Calculated properties

Ca₃InO (space group Pm3̄m), substitutional Na on the Ca site (Na_Ca), 16.7% Na doping by TASK => density of states within about 0.4 eV of the Fermi level 0.418 states/eV per atom
W₂MoGe₂Si₄ (space group I4mm), neutral W on the Mo site (W_Mo), 36 atoms per supercell by r2SCAN => mean outward shift of the defect site's first shell of neighbours 0.002 Å, largest shift of a host atom 0.004 Å
V₆B₃C (space group C2/m) by MACE-MPA-0 (machine-learned potential) => transverse speed of sound in a polycrystal 4.024 km/s, elastic Debye temperature 618.0 K
stishovite (SiO2) (space group P42/mnm), Ir substituting for Si, 1 in 16 by r2SCAN => net spin moment of the cell 1 μB, largest spin moment on one atom 0.517 μB
Pt₂AuCu₉ (space group P4/mmm), neutral vacant Pt site (Va_Pt), 48 atoms per supercell by r2SCAN => density of states within about 0.4 eV of the Fermi level 0.310 states/eV per atom
CaCu₂SiS₄ (space group I4̄2m), neutral Ar interstitial (Arᵢ), 32 atoms per supercell, pure elements as reference by HSE06 (remark: doubtful: it includes the strain energy of another functional's geometry) => formation energy 3.21 eV
Ag6Al (space group R-3) by LDA (remark: doubtful: it includes the strain energy of another functional's geometry) => formation energy -0.05 eV per atom
B₄P₂AsSb (space group Cm) by PBEsol (remark: without LO-TO splitting) => highest zone-center phonon 785 cm⁻¹